| Compound | System | Method | Remark | Equilibrium charge state over the entire bandgap of amorphous Si3N4 [e] |
|---|---|---|---|---|
| an N dangling bond (backed by two Si) with added H near the interface of SiO2 on Si3N4 (model 2) | 1.2 Å into the amorphous Si3N4 from interface 2 | TASK | one site in one model; shallow levels aren't counted; a lower structure may be missing | 0.00 |